We ran DFT-r2SCAN on the (130) surface of Zr3ZnO (Cmcm) and found that its electron work function is 3.71 eV.
We ran DFT-r2SCAN on the (0001) hexagonal perovskite Ba3MgIr2O9 surface and found that its electron work function is 3.27 eV.
We ran DFT-r2SCAN on the (131) Co2Be3 surface (Cmcm) and found that its electron work function is 4.89 eV.
When the (116) YCu2Ge2 surface (I4/mmm) is calculated with DFT-r2SCAN, the electron work function is 4.03 eV.
We ran DFT-r2SCAN on the (10-10) Li2Pr2Cu15 surface (R-3m) and found that its electron work function is 3.97 eV.
When the (10-10) surface of Y3AlN2 (P63/mmc) is calculated with DFT-r2SCAN, the electron work function is 2.63 eV.
When the (211) surface of Nb3Co (Pm-3n) is calculated with DFT-r2SCAN, the electron work function is 3.88 eV.
We ran DFT-r2SCAN on the (110) Sc3Bi2Te surface (I4/mmm) and found that its electron work function is 3.63 eV.
We ran DFT-r2SCAN on the (015) surface of CoPd2 (Immm) and found that its electron work function is 4.62 eV.
When the (10-12) Sc2HfN3 surface (P-3m1) is calculated with DFT-r2SCAN, the electron work function is 2.02 eV.
When the (01-18) Sc8TiN6 surface (R-3) is calculated with DFT-r2SCAN, the electron work function is 3.37 eV.
When the (111) Fe8Si surface (I4/mmm) is calculated with DFT-r2SCAN, the electron work function is 3.89 eV.
When the (102) Y5Cu2Bi surface (I4/mcm) is calculated with DFT-r2SCAN, the electron work function is 3.21 eV.
We ran r2SCAN+rVV10 on the (11-21) 1T-germanium ditelluride surface (P-3m1) and found that its electron work function is 4.92 eV.
When the (112) Ag2SbSe3 surface (Pnma) is calculated with r2SCAN+rVV10, the electron work function is 5.10 eV.
When the (100) Sc6Ni2Cd surface (Immm) (no spin) is calculated with DFT-r2SCAN, the electron work function is 2.93 eV.
We ran DFT-r2SCAN on the (10-12) surface of HfN (P63/mmc) and found that its electron work function is 3.58 eV. In the lab, HfN (Fm-3m) shows a work function of 3.7 eV.
We ran DFT-r2SCAN on the (01-1) surface of CaAsP2 (P-1) and found that its electron work function is 4.86 eV.
When the (01-15) surface of LiSr4In3 (R-3m) is calculated with r2SCAN+rVV10, the electron work function is 2.89 eV.
We ran DFT-r2SCAN on the (310) MgTi4N5 surface (I4/m) and found that its electron work function is 2.74 eV.
We ran DFT-r2SCAN on the (011) Y5Al2O2 surface (Imma) and found that its electron work function is 3.22 eV.
When the (103) Hf2Au surface (I4/mmm) is calculated with DFT-r2SCAN, the electron work function is 4.12 eV.
When the (100) In3O4 surface (Fd-3m) is calculated with DFT-r2SCAN, the electron work function is 3.60 eV.
When the (0001) surface of Bi2In2Se5 (P-3m1) is calculated with r2SCAN+rVV10, the electron work function is 4.79 eV.
When the (10-2) surface of TiTe3 (P21/m) is calculated with r2SCAN+rVV10, the electron work function is 4.61 eV.
When the (211) NiCr2Te4 surface (Fd-3m) is calculated with DFT-r2SCAN, the electron work function is 4.96 eV.
When the (001) Y4Al2O surface (I4/mmm) is calculated with DFT-r2SCAN, the electron work function is 3.06 eV.
When the (10-10) surface of Sc3SeS2 (P63/mmc) is calculated with DFT-r2SCAN, the electron work function is 3.08 eV.
We ran DFT-r2SCAN on the (100) Mo6Fe11C5 surface (C2/m) and found that its electron work function is 4.52 eV.
We ran DFT-r2SCAN on the (211) Os3Ge7 surface (Im-3m) and found that its electron work function is 4.60 eV.
When the (11-20) Fe10Al6B surface (P-31m) is calculated with DFT-r2SCAN, the electron work function is 4.42 eV.
We ran DFT-r2SCAN on the (102) Mn4Co5Ga surface (P4/mmm) and found that its electron work function is 4.10 eV.